Calculated properties

Calculations on L10 AuPd with PET-OMat-S (machine-learned potential) yield a ΘD (elastic) of 179.1 K.
Calculations on the (100) facet of orthorhombic As2GaIn2N (No. 44) (5.9 Å film) with WC yield a CBM depth below vacuum of 4.2 eV.
Calculations on the (010) surface of CdHgZnTe3 (Imm2) (11.4 Å film) with PBE+D3(BJ) (remark: doubtful: it includes the strain energy of another functional's geometry) yield a surface energy σ of 0.4 J m⁻².
With PET-OMat-S (machine-learned potential), we obtain for the (001) facet of tetragonal N2NbTi (No. 141) (4.3 Å film) a surface energy σ of 0.9 J m⁻².